DFT results

We ran r²SCAN on an H atom (of a hydroxyl; nearest O at 0.968 and 2.24 Å; its O has Zn at 2.05 Å (which has 4 O), In at 2.16 Å (6 O), In at 2.57 Å (6 O)) at interstitial H (charge +1; as a hydroxyl; nearest metals Zn at 2.4 Å, In at 2.6 Å, In at 2.7 Å, Ga at 2.9 Å and In at 3.4 Å) in low-density non-crystalline InGaZnO4 (mass density 5.53 g/cm³) (remark: such values missed their lab check, which had only other elements; a learned potential made the glass; includes a lasting rearrangement of the glass) and found that its quadrupolar coupling C_Q(²H) is 0.296 MHz and its asymmetry parameter η of the electric field gradient tensor is 0.01.

When a Zn atom (bonded to 4 O; 3.90 Å from the defect) at an O vacancy holding one H (charge +1; as H on metal; the missing O was bonded to 1 In, 2 Ga and 1 Zn; nearest metals Ga at 1.8 Å, Ga at 2.1 Å, In at 2.2 Å, Zn at 2.4 Å and Zn at 3.6 Å) in a-In–Ga–Zn–O with cation ratio In:Ga:Zn = 1:2:1 is calculated with LAK on r2SCAN geometries (remark: such values missed their lab check; a learned potential made the glass), the QCC C_Q for Zn-67 is -22.5 MHz.

We ran optB88-vdW//rev-vdW-DF2 on Mo(N(CH3)2)4 adsorbed on Mo(110) precovered with 9.1 NH per nm² (1.75 nm² cell) (remark: the same calculation in rev-vdW-DF2 missed its lab check on clean surfaces; the layer rearranges into a higher form than its reference, and a lower one may exist; an adsorbed state may be short-lived) and found that its change in adsorption energy relative to the clean surface (positive = weaker binding) is 2.70 eV.

When the reaction Ru(PhEt)(Et-chd) → Ru(PhEt)* + Et-chd* (Ru(PhEt)(Et-chd) = (1-ethyl-1,4-cyclohexadiene)(ethylbenzene)ruthenium) at a full inhibitor layer of 3-hexyne (bound by hexyne → C6H9* + ½ H2; 2.8 per nm²), less one molecule per cell, on bare TiN(100) (1.78 nm² cell) is calculated with rev-vdW-DF2//r2SCAN+rVV10 (remark: not checked against measurements; a spectator ligand has slipped on or left its metal; from a constrained structure, not a true saddle), the apparent barrier (transition state vs. separated reactants) is 1.50 eV, the reaction barrier from the adsorbed state is 2.35 eV and the shift of the transition-state energy by the inhibitor, inhibited less uninhibited surface, each at its best site is 1.10 eV.

We ran r2SCAN+rVV10 on the reaction La* + 3 Cl* + 2 Hhfac(g) → La vacancy + LaCl(hfac)2(g) + 2 HCl(g) at a top La atom (originally bonded to 8 Cl) on LaCl3(10-10) (surface area of 1.96 nm² per cell) (remark: this method missed its lab check on which materials etch) and found that its overall reaction energy per removed atom is 3.93 eV.

We ran r2SCAN molecular dynamics on one impact of a neutral 5 eV O atom on clean monoclinic HfO2(-111) surface (incident along the normal, aimed at a point 0.1 Å from the highest Hf atom, on a line that passes 1.69 Å from O at the top and 0.10 Å from Hf 0.9 Å below the top, slab at 0 K) (remark: not checked against measurements; one trajectory, not a mean) and found that its outgoing angle of the reflected oxygen atom with respect to the surface normal is 57 deg and its scattering angle θ of reflected oxygen (from the direction of incidence) is 123 deg.

When a 6-atom In cluster on the hydroxylated α-Al2O3(0001) surface (bridging OH density 15.3 nm⁻²) (lowest-energy structure found, unreacted with the surface) is calculated with r2SCAN+rVV10 (remark: this method missed its lab check), the −E_form per atom of the adsorbed cluster, relative to isolated adatoms (positive = stable) is 0.86 eV, the ΔE for detaching one adatom to infinite separation on the surface is 1.35 eV, the binding energy per atom relative to free atoms (positive = bound) is 1.85 eV, the E_4 + E_2 − EN (adsorbed clusters, N the total number of atoms) is 1.63 eV and the E_3 + E_3 − EN (adsorbed clusters, N the total number of atoms) is 2.17 eV.

When the reaction RuF4* → RuF3* + F* on Al-terminated RuAl(100) precovered with 5.6 CH3 per nm² (1.07 nm² cell) is calculated with rev-vdW-DF2 (remark: the layer rearranges into a higher form than its reference, and a lower one may exist), the stretched Ru-F bond length in the TS geometry (bond breaking) is 2.67 Å, the transition-state imaginary-mode wavenumber with immobile slab atoms, sign dropped is 197 cm^-1, the transition-state net Bader charge of the adsorbate is -3.12 e and the ZPE correction to the forward barrier is -0.04 eV.